Computed values

r2SCAN on HSE06 geometries predicts that the point defect Pt_Ge in alpha-Ge (at the measured lattice, charge +1, spin 1/2, about C3v symmetry, nucleus: Ge with 4 Ge at 2.44 to 2.46 Å, 4.05 Å from the atom with the most spin, mean of 3 alike) (remark: sensitive to the k-mesh; rough, as it's sensitive to the k-mesh; the isotropic part lacks core polarization) has an isotropic hyperfine coupling A_iso of the ⁷³Ge nucleus of -22.1 MHz and a uniaxial part (A∥ − A_iso)/2 of the Ge-73 hyperfine tensor of -1.93 MHz.